DFT results

TiO2(101) [P42/mnm] on orthorhombic PbBr2(001) was studied in r2SCAN+rVV10, where its work of separation W_sep equals 0.48 J/m², its smallest cross-interface atomic separation equals 2.67 angstrom and its interfacial dipole equals 0.20 eV.
Within HSE06 with r2SCAN's spin-orbit shift, a GaS/SiH van der Waals heterostructure is found to have a computed band gap Eg of SiH of 2.907 eV and a computed band gap Eg of GaS of 3.297 eV.
Within dielectric-dependent PBE0, an amorphous Al0.9Zn0.1O1.45/4H-SiC gate stack (remark: a learned potential made the glass) is found to have a computed Eg,ins of 6.820 eV.
Within r2SCAN+rVV10 with HSE06 band edges, α-Pt2Si(101)/monoclinic PbTi3O7(100) (remark: this method failed a lab check: a barrier's change between two metals on one substrate) is found to have an n-type Schottky barrier of 1.42 eV and a p-type Schottky barrier of 1.87 eV.
ZnSe(001) covered by NiGe was studied in r2SCAN with HSE06 band edges (remark: this method failed a lab check: a barrier's change between two contacts on one III–V crystal; this method failed a lab check: a barrier's change between two nitrides or other such compounds on Si or Ge), where its n-type Schottky barrier equals 1.04 eV and its p-type Schottky barrier equals 1.25 eV.
Within r2SCAN+rVV10 with HSE06 band edges, orthorhombic Au2O3(010)/cubic GaP(110) is found to have a VBO (Au2O3 relative to GaP) of -1.26 eV and a CBO (Au2O3 relative to GaP) of -0.97 eV.
Within r2SCAN with HSE06 band edges, crystalline Rh3Hf on amorphous ZrO2 with 2 O/nm² between them (remark: a learned potential made the glass; doubtful) is found to have a p-type Schottky barrier of 3.496 eV.
Pm-3m CuAu3(110) on P63cm YInO3(11-20) was studied in r2SCAN+rVV10 with HSE06 band edges (remark: this method failed a lab check: a barrier's change between two metals on one substrate), where its n-type Schottky barrier equals 0.56 eV and its p-type Schottky barrier equals 3.01 eV.